Simulation summary

formula, symmetry, functional, remark, mixing enthalpy with respect to Pnma BiSeI and Pnma BiSeBr [meV per atom]
ordered BiSeI0.75Br0.25, "Pm, no. 6", MS2, doubtful: the cell and its end members may not have kept one structure, 2.452
ordered BiSeI0.25Br0.75, "Pm, no. 6", MS2, doubtful: it relaxed to a cell whose proportions differ from the given one's by over 8%, 2.646